Computed values

| Crystal | Symmetry | System | Method | Result | measured |
|---|---|---|---|---|---|
| tetragonal FeH2Mn | P4/mmm, No. 123 | - | r²SCAN | density 6.45 g/cm³; energy above competing phases 100 meV/atom; cohesive energy 3.12 eV/atom; states at Fermi level 0.41 per eV per atom | - |
| orthorhombic Cu4Lu3Si4 | Immm, No. 71 | - | r²SCAN | density 8.51 g/cm³; energy above competing phases -23 meV/atom; cohesive energy 4.95 eV/atom; states at Fermi level 0.20 per eV per atom | - |
| cubic rubidium cobalt trichloride | Pm-3m, No. 221 | - | r²SCAN | density 3.52 g/cm³; energy above competing phases 74 meV/atom; cohesive energy 3.34 eV/atom | - |
| triclinic Sc2O(OH)2Br2·H2O | P-1, No. 2 | - | r2SCAN+rVV10 | density 3.21 g/cm³; cohesive energy 4.74 eV/atom | - |
| hexagonal Bi3NiSc5 | P6_3/mcm, No. 193 | - | r²SCAN | density 7.51 g/cm³; energy above competing phases 50 meV/atom; cohesive energy 4.16 eV/atom; states at Fermi level 0.78 per eV per atom | - |
| Fe7NiN2 | P4mm | - | r²SCAN | density 7.44 g/cm³; energy above competing phases 28 meV/atom; cohesive energy 4.75 eV/atom; states at Fermi level 0.50 per eV per atom | - |
| orthorhombic K2O5V2 | Fdd2, No. 43 | - | r²SCAN | density 2.74 g/cm³; energy above competing phases 126 meV/atom; cohesive energy 5.20 eV/atom; states at Fermi level 0.12 per eV per atom | - |
| orthorhombic S3ScU | Cmcm, No. 63 | - | r²SCAN | density 5.94 g/cm³; cohesive energy 5.77 eV/atom | - |
| CuAlTe2 | I-42d | - | r2SCAN+rVV10 | density 5.31 g/cm³; energy above competing phases -32 meV/atom; cohesive energy 3.62 eV/atom | density 5.5 g/cm³ (chalcopyrite) |
| rhombohedral Na7S13Sb6 | R-3, No. 148 | - | r2SCAN+rVV10 | density 3.66 g/cm³; cohesive energy 3.26 eV/atom; states at Fermi level 0.312 per eV per atom | - |
| MgCd3S4 | Pmn21 | - | r²SCAN | density 4.12 g/cm³; energy above competing phases 6 meV/atom; cohesive energy 3.11 eV/atom | - |
| cubic CoGa8W | Pm-3m, No. 221 | - | r²SCAN | density 7.38 g/cm³; energy above competing phases 51 meV/atom; cohesive energy 3.61 eV/atom; states at Fermi level 0.33 per eV per atom | - |
| tetragonal NiP4Si3 | I-42m, No. 121 | - | r²SCAN | density 3.20 g/cm³; energy above competing phases -14 meV/atom; cohesive energy 4.32 eV/atom | - |
| orthorhombic Bi2CuRbSe2Te2 | Cmcm, No. 63 | - | r2SCAN+rVV10 | density 6.66 g/cm³; energy above competing phases 38 meV/atom; cohesive energy 3.07 eV/atom | - |
| orthorhombic indium monobromide | Cmcm, No. 63 | - | GGA-PBE | density 4.73 g/cm³; energy above competing phases -43 meV/atom; cohesive energy 2.53 eV/atom | density 4.96 g/cm³ (orthorhombic) |
| 2H-tantalum disulphide | - | treated as non-magnetic | r2SCAN+rVV10 | density 7.00 g/cm³; states at Fermi level 0.757 per eV per atom | TaS2 (hexagonal, P63/mmc): density 6.86 g/cm³ |